{"formula": "K3Cr(O2)4", "sg": "I-42m", "xc": "DFT (r2SCAN)", "average spin moment per Cr atom including induced moments [μB]": 1}